Simulation summary

crystal & space group & case & method & remark & surface energy γ [J/m2] \\
\hline
Zn3SSe2 & P3m1 & (11-20) surface, 8.0 Å film & GGA-PBEsol & doubtful: it includes the strain energy of another functional's geometry & 0.50 \\
In$_{4}$GaPAs$_{4}$ & I$\bar{4}$m2 & (100) slab, 8.4 Å thick & revTPSS & doubtful: it includes the strain energy of another functional's geometry & 0.49 \\